Calculated properties

Formula, Theory, Remark, Migration energy of the substitutional manganese–copper vacancy complex along [310] [eV]
Mn diffusion along the Σ5 (001) twist grain boundary in fcc Cu, r2SCAN meta-GGA, this method missed its lab check, 0.40